Calculated properties

Formula, Symmetry, System, Method, Remark, Isotropic ²⁹Si hyperfine coupling a [MHz], Axial ²⁹Si hyperfine coupling b (A∥ = a + 2b) [MHz]
diamond cubic Si, Fd-3m, "Zn on Si's site next to interstitial F, charge +1, spin 1, about Cs symmetry, nucleus: Si with 4 Si at 2.34 to 2.36 Å, 6.81 Å from the atom with the most spin, mean of 2 alike", HSE06 hybrid DFT, the ground state is unsure; not fully relaxed; sensitive to the k-mesh; the isotropic part lacks core polarization, -6.48, -2.80